TASK run on Si_Al near the a-Al2O3/a-InGa3Zn2O8 interface, distance to interface 1 = 0.3 Å, in a-InGa3Zn2O8, O coordination number 5 (remark: one site in one model; shallow levels aren't counted) finished: stable charge across the gap of amorphous InGa3Zn2O8 = 1 e